Calculated properties

formula  space group  functional  magnetic moment per atom [μ_B/atom]
Y₆CoBi₂  No. 44  r2SCAN+rVV10  0.4
PaHBr₂  No. 194  r2SCAN+rVV10  0.5